First-principles data

The ligand transfer F* + AlCl2(CH3) → Cl* + AlFCl(CH3), which hands Cl to a top Al atom (originally bonded to 3 O and 3 F) on fluorinated α-Al2O3(0001), with 15.3 F per nm² (1.37 nm² cell) was studied in ωB97M-V//r2SCAN+rVV10 (remark: not checked against measurements; a surface atom is also pulled from its site), where its energy of reaction from the isolated reactants to the adsorbed products, without desorption equals 0.71 eV.
Within LAK on r2SCAN geometries, an O atom (bonded to 3 In and 1 Zn at 1.99 to 2.20 Å) in amorphous In-Ga-Zn-O (In:Ga:Zn = 5:1:6) (quenched sample no. 6, free of defects) (remark: such values missed their lab check; a learned potential made the glass) is found to have a NQCC C_Q for ¹⁷O of 3.02 MHz.
N/Rh(111) with 5.4 N atoms nm⁻² adsorbed on the originally clean surface (in-plane supercell area: 0.75 nm2) was studied in rev-vdW-DF2//r2SCAN+rVV10 (remark: r2SCAN+rVV10 missed its lab check on level shifts; r2SCAN+rVV10's magnetism here may be an artefact), where its work function (WF) equals 5.91 eV and its ΔWF vs. unmodified surface equals 0.46 eV.
Within LAK on r2SCAN geometries, an In atom (with a share of the trapped electrons; neighbours O at 2.19, 2.20, 2.40 and 2.43 Å; nearest metal Zn at 2.85 Å; 1.94 Å from the defect) at an O vacancy (charge 0; the missing O was bonded to 1 In and 3 Zn; nearest metals Zn at 1.5 Å, In at 1.9 Å, Zn at 2.3 Å, Zn at 2.5 Å and Zn at 3.7 Å) in amorphous In-Ga-Zn-O (In:Ga:Zn = 2:1:2) (remark: such values missed their lab check, which had only other elements; a learned potential made the glass) is found to have a ¹¹⁵In NMR quadrupolar coupling parameter C_Q of -293 MHz and an EFG asymmetry parameter η of 0.49.
The nearest metal to an H on metal at an O vacancy holding one H (charge +1) in a-InGaO (In:Ga = 1:1) was studied in r2SCAN ΔSCF (remark: not checked against measurements; a learned potential made the glass; some sites include a lasting rearrangement of the glass), where its 1σ of the Ga 2p CLS (N = 17 sites with Ga as that atom) equals 0.28 eV.
silicon and cerium co-doped tetragonal-phase ZrO₂ (P42/nmc), at 3.12% and 3.12% of cation sites, respectively (0 GPa, Zr₃₀SiCeO₆₄ quasirandom supercell, single configuration) was studied in r2SCAN+rVV10, where its effective coordination number around O equals 3.2 and its d_mean(O), bond length equals 2.125 Å.
A surface Ga atom (bonded to 3 As, and to S of the adsorbate; 0.6 Å below the adsorbate-free surface's top heavy atom) beside intact adsorbed EtSH on clean (110) surface of In₀.₅Ga₀.₅As (coverage = 0.69/nm2) was studied in r2SCAN+rVV10 (remark: the alloy is an ordered stand-in), where its length of the shortest gallium–arsenic bond equals 2.46 Å, its longest Ga–As bond length equals 2.47 Å and its interatomic distance of the Ga-S bond (substrate to adsorbate) equals 2.50 Å.
the reaction chd* → cyclo[CH2CHCHCHCHCH]* + H* on Ru(0001) precovered with 1.9 (Cp) per nm² (1.59 nm² cell, chd: 1,3-cyclohexadiene) was studied in harmonic transition-state theory on rev-vdW-DF2 (remark: this method missed its lab check on clean surfaces' barriers; may be too fast, as any rise to the separated fragments isn't counted), where its log10 kf(200 °C) in s⁻¹ equals 13.0, its log10 kf(300 °C) in s⁻¹ equals 13.0 and its log10 kf(400 °C) in s⁻¹ equals 13.0.
Within RPBE//rev-vdW-DF2, *N₂O → *N₂ + *O on CO*-precovered Ir(111), 7.8 CO* nm⁻² (periodic surface cell of 1.03 square nanometres) (remark: the layer rearranges into a higher form than its reference, and a lower one may exist; the reactant is unbound in this method, so this means little) is found to have a reaction barrier measured from the adsorbed reactant of 0.04 eV.
the aqueous oxidation of the Si-Si bond of Si(OH)3-SiH2BH3⁻ (a cluster model of boron-doped silicon) by H2O2 (one-step oxidation pathway at c_etchant = 1 M, model with 3 additional explicit H₂O) was studied in r2SCAN-D4/SMD//B3LYP-D4 (remark: this method missed its lab check; the change with temperature is unreliable; another saddle is lower in this method), where its log10 of the Eyring rate constant per bond (s⁻¹) at 80 °C and 1 M etchant equals 0.4.
the second saddle point on the aqueous acid-hydrolysis pathway of the Si-N bond in Si(NH₂)₂(OH)-NHSiH₃, a Si3N4 cluster model, with H₃O⁺ (2 further explicit waters, etchant at 1 mol/L, associative path; at this point: 3 H transfers) was studied in B3LYP-D4/C-PCM, where its Si–N(leaving group) distance equals 1.734 Å and its magnitude of the imaginary frequency ν‡ equals 615 1/cm.
Sn on Si's site next to a vacancy of Si in α-quartz SiO2 (P3221) (net spin 0 μB at charge -2 and 1 μB at charge -3) was studied in DD-r2SCAN (remark: the same atoms are lower as another defect; a lower electronic state was found; it has rearranged away from the named sites; one charge is never the lowest (negative U); an unsure charge correction; one vibration describes it poorly; such values missed their lab check), where its Huang–Rhys S of the final charge state -2 after a vertical transition at the geometry of charge state -3 equals 110, its effective phonon energy ħΩ in charge state -2, along the -2/-3 configuration coordinate equals 63 meV, its effective phonon energy ħΩ in charge state -3, along the -2/-3 configuration coordinate equals 79 meV and its full width at half maximum of the emission band at 0 K for hole capture at charge -3 equals 0.50 eV.
Within RPBE on rescaled r2SCAN geometries, a free-standing (100) nanofilm (thickness 1.26 nm) of AlCu₃ (Pmmn) ([010] transport at 300 K, 6 atomic layers, axes labelled so that a is shorter than b) (remark: not checked against measurements) is found to have a width-normalized ballistic conductance at ΔEF = -0.2 eV of 14.6 G₀/nm, a width-normalized ballistic conductance at ΔEF = -0.1 eV of 14.5 G₀/nm, a width-normalized ballistic conductance at ΔEF = +0.1 eV of 14.5 G₀/nm and a width-normalized ballistic conductance at ΔEF = +0.2 eV of 15.4 G₀/nm.
Within rev-vdW-DF2, Pd substituting for one Nb atom in the first layer of the Nb(110) surface (remark: this method missed its lab check on pure metals) is found to have an energy to replace one niobium atom with palladium using the elemental solids as reservoirs of -1.04 eV and an energy change on moving the impurity to this site from an equivalent site 4.6 Å below the surface of -0.16 eV.
Within r²SCAN, indium antimonide (F4̄3m) (shear plane (111), shear direction [112̄], remaining stresses zero) is found to have a true shear stress τ at γ = 21% of 2.48 GPa, a true shear stress τ at γ = 24.5% of 2.65 GPa, a true shear stress τ at γ = 28% of 2.75 GPa, a true shear stress τ at γ = 31.5% of 2.77 GPa, a true shear stress τ at γ = 35% of 2.72 GPa and a true shear stress τ at γ = 38.5% of 2.63 GPa.
Within r²SCAN, an O atom (bonded to 3 In and 1 Ga; 2.78 Å from the defect) at an O vacancy holding two H (charge 0; as two H on metals; the missing O was bonded to 2 In, 1 Ga and 1 Zn; nearest metals In at 2.0 Å, In at 2.2 Å, Ga at 2.3 Å, Zn at 2.8 Å and Ga at 3.3 Å) in amorphous In-Ga-Zn-O (In:Ga:Zn = 3:1:2) (remark: such values missed their lab check; a learned potential made the glass; includes a lasting rearrangement of the glass) is found to have a NQCC C_Q for ¹⁷O of -2.85 MHz and an EFG asymmetry parameter η of 0.21.
the second transition state in the aqueous cleavage of the Si-N bond of Si(OPO(OH)2)(OH)2-NHSiH3 (a cluster model of nitride in phosphoric acid) by HF with H3PO4 (3 further explicit waters, etchant at 1 mol/L, its parts already together, associative path; at this point: Si-F forms and H transfer) was studied in B3LYP-D4/C-PCM, where its Si–N(leaving group) distance equals 1.935 Å, its magnitude of the imaginary frequency ν‡ equals 74 1/cm, its d(Si–F) of the forming bond equals 2.544 Å and its forming bond–leaving group bond angle equals 76 deg.
Within r2SCAN+rVV10, the reaction Si-CH3 + CH3OH → Si-OCH3 + CH4 of one molecule with one Si-CH3 bond in Si₄₀C₄₄H₆₀ model of a-SiC:H at 42 at% H (attack at Si in 4-fold C coordination, breaking a typical 1.88 Å bond to C, which has 3 H and 1 Si nearest neighbors and bond angles of 106°, 108° and 120° with that bond) (remark: this method missed its lab check on reaction energies; the glass is a bond-switching model) is found to have a change in Gibbs free energy for reaction plus byproduct release to the gas at 1 bar per gaseous species and 25 °C of -1.23 eV, a change in Gibbs free energy for reaction plus byproduct release to the gas at 1 bar per gaseous species and 400 °C of -1.11 eV and a change in Gibbs free energy for reaction plus byproduct release to the gas at 1 bar per gaseous species and 900 °C of -0.94 eV.
Within HISS + transition-state theory with a kT/h prefactor, a missing nitrogen atom near the interface of Al₀.₂₅Ga₀.₇₅N coherently grown on GaN(0001) (6.2 Å into the GaN from interface 2, the N face, (000-1), of GaN against Al0.25Ga0.75N, total charge +2, reaction: H in the N vacancy → the vacancy + H on a nearby anion) (remark: one path at one site in one model; not checked against measurements) is found to have a decadic logarithm of the forward rate constant in 1/s, corrected for zero-point energy, at 125 °C of -21.0 and a decadic logarithm of the forward rate constant in 1/s, corrected for zero-point energy, at 400 °C of -6.9.
Within GGA-PBEsol, a foreign In atom on the (110) crystal face of tungsten (Im3̄m) (In incorporated in the step-edge row by replacing one W, In–In spacing 8.2 Å along the step, steps running along [11̄1] between 11.6 Å terraces on non-reconstructed vicinal (5 4 1̄)) is found to have a vertical position with respect to the bulk-terminated step edge (positive upward) of 0.28 Å, a lateral distance from the unrelaxed step edge (positive towards the lower terrace) of 0.13 Å and a minimum In-W distance of 2.82 Å.
Within r2SCAN+rVV10, a vacuum-separated ZrO₂ (001) slab containing 6 cation planes and constructed from the antipolar orthorhombic structure (space group Pbca) (10.1 × 5.3 × 5.1 Å cell setting, bare surfaces, 2 Zr replaced by Al in the 2nd cation layer and 1 O removed from the slab per 53 Å² cell) (remark: not checked against measurements; includes a lasting rearrangement of the host) is found to have an average effective coordination number of Al of 4.8, an average bond length d_avg at the Al site of 1.853 Å, a mean Bader charge qB of aluminum of 2.50 e, a d_min(Al–Al) of 2.90 Å, a minimum distance r_min from Al to the O vacancy site of 3.11 Å and a mean per-bond change in bond vector at large distances from the dopants of 0.04 Å.
Within HSE06 on r2SCAN geometries, an In atom (with a share of the trapped electrons; neighbours O at 2.17, 2.24, 2.26, 2.27 and 2.31 Å; nearest metal In at 3.09 Å; 1.74 Å from the defect) at an O vacancy (charge 0; the missing O was bonded to 2 In and 1 Ga; nearest metals In at 1.7 Å, In at 1.9 Å, Ga at 2.6 Å, Ga at 3.1 Å and Ga at 3.4 Å) in amorphous In-Ga-Zn-O (In:Ga:Zn = 3:2:1) (remark: such values missed their lab check, which had only other elements; a learned potential made the glass) is found to have a ¹¹⁵In NMR quadrupolar coupling parameter C_Q of 195 MHz and an EFG asymmetry parameter η of 0.35.
Within r2SCAN + transition-state theory, an O vacancy in amorphous In-Ga-Zn oxide (In:Ga:Zn = 1:3:2) (168-atom sample no. 1) (remark: a learned potential made the glass; not checked against measurements; corrected for the glass's own relaxation) is found to have a log10 D_eff [cm²/s] (T = 100 °C, EF = CBM, trapping at q = 0) of -20.4, a log10 D_eff [cm²/s] (T = 200 °C, EF = CBM, trapping at q = 0) of -16.4 and a log10 D_eff [cm²/s] (T = 300 °C, EF = CBM, trapping at q = 0) of -13.9.
In solute in tantalum hemicarbide (P3̄m1) (element-rich limits at μi = μi(pure element) or where a vacancy formation energy reaches zero, other compounds neglected) was studied in RPBE on r2SCAN geometries (remark: not checked against measurements), where its activation energy for interstitial diffusion at equilibrium under Ta-rich conditions, referenced to the most stable site equals 8.46 eV and its activation energy for interstitial diffusion at equilibrium under C-rich conditions, referenced to the most stable site equals 9.45 eV.
Within PBEsol ΔSCF on r2SCAN geometries, an added O atom (bonded to 1 Al at 1.82 Å and 3 W at 2.02 to 2.36 Å; 1.3 Å outside the electrode's outer plane) at interstitial O (1.3 Å outside the electrode's outer plane) in a stack of a-Al₂O₃ between two W(110) contacts (6.2 extra O/nm²) (remark: atoms' shifts narrowly missed their lab check; one small model of the interface; the stack has a lower, rebuilt form; the shift's zero is unsure by a few tenths of an eV) is found to have an O 1s binding energy shift with respect to the average in defect-free amorphous Al₂O₃ at 3–5.5 Å from the metal of -0.59 eV, an O 1s binding energy shift due to initial-state effects, taking as reference the mean line 3 to 5.5 Å from the metal in the defect-free amorphous Al₂O₃ layer of 0.95 eV and an O 1s ΔBE, final-state part (ref. mean line 3–5.5 Å from the metal in defect-free a-Al₂O₃) of -1.54 eV.
Within DD-PBE0 on HSE06 geometries, Ge on Ga's site next to interstitial F in wurtzite GaN (P63mc) (charge +1, spin 1/2, about C1 symmetry, nucleus: Ga with 4 N at 1.95 to 1.97 Å, 2.65 Å from the atom with the most spin) (remark: this charge is never the stable one; the isotropic part lacks core polarization) is found to have an isotropic hf interaction constant a of ⁶⁹Ga of -31.0 MHz and an anisotropic part (A∥ − a_iso)/2 of the ⁶⁹Ga hyperfine interaction of 0.88 MHz.
Substitutional Na on the In site (Na_In) in bixbyite indium oxide (Ia3̄) (In site with 6 O ligands, mean bond length 2.19 Å, net spin moment 1 μB when the charge is +1 and 0 μB when it is 0) was studied in r²SCAN (remark: the same atoms are lower as another defect; the host also self-traps holes; such energies were too low in their lab check), where its vertical hole photoionization energy of the defect in charge state +1 equals 1.59 eV.
The reaction GeH4 → GeH3* + H* (dissociative adsorption) on Ta(110) clean surface (1.23 nm² simulation cell) was studied in RPBE//r2SCAN+rVV10 (remark: not checked against measurements; other bonds change too), where its reaction energy with the separated reactants as the zero of energy, to the product equals -3.47 eV.
Within rev-vdW-DF2, the band of the Ga-O stretch of OH bonded to Ga and Mo (one mode per cell) at the reacting site after the step O-H* + MoO2Cl2 → O-MoO2Cl* + HCl on a-InGaZnO₄ (6.9 OH/nm²) (slab model with a cell area of 1.2 nm²) (remark: such values missed their lab check in r2SCAN+rVV10; one small patch, and a learned potential made the glass; the product may have lower forms) is found to have a harmonic vibrational frequency of 558 1/cm.
Within r²SCAN, N in an interstitial position (Nᵢ) in ditungsten carbide (P3̄1m) (another low-energy site, N coordinated by 6 W and 1 C, host C displaced off its lattice sites, 2.02 Å from the nearest ideal W site) is found to have a minimum N-W distance of 2.09 Å, a minimum N-C distance of 2.63 Å and an off-centre distance of N from the nearest C vacancy site of 2.2 Å.
Within DD-PBE0 on HSE06 geometries, substitutional As on the Si site neighboring substitutional Cl on the C site (As_Si–Cl_C) in 4H-silicon carbide (P6₃mc) (4H polytype, charge +1, spin 1/2, on the hexagonal site of C and the hexagonal site of Si, about Cs symmetry, nucleus: Si with 4 C at 1.89 to 1.90 Å, 2.65 Å from the atom with the most spin) is found to have an atomic spin population (Voronoi partitioning) of 0.052 electrons.
The reaction Al(NH2)2* + F* + NH3(g) → Al(NH2)3* + HF(g) at a top Al atom (originally bonded to 6 F) on sixfold-coordinated site on the α-AlF₃ (011̄2) surface (in-plane supercell area: 1.92 nm2) was studied in rev-vdW-DF2//r2SCAN+rVV10 (remark: not checked against measurements), where its reaction energy ΔE for taking up the ligand equals 0.78 eV.